DFT results

compound  space group  system  theory  result
YCuSi(11-20) surface  P-6m2, hexagonal  16.3 Å thick film  HSE  electron work function 3.95 eV
YSc5S6(010) surface  C2/m, monoclinic  5.5 Å thick film  r2SCAN+SOC  near-Fermi-level density of states (DOS, window half-width ≈ 0.2 eV) 0.474 states/eV per atom
NaBa3N  P63/mmc  neutral N vacancy, 30-atom cell, from the pure elements  SevenNet-l3i5 (machine-learned potential)  formation energy E_f 1.64 eV
Zr8CO3  C2/m, monoclinic  neutral interstitial carbon, periodic cell with 36 atoms  LDA  near-Fermi-level density of states (DOS, window half-width ≈ 0.4 eV) 0.581 states/eV per atom